DFT-PBEsol predicts that BeSn₂Te₄Zn (C2/m) ((001) plane strained biaxially by -2%) has a volume of 25 Å³ per atom.
HSEsol gives BiFe2AlO6 (P4/mmm) a net magnetic moment of 0.9 μB per atom.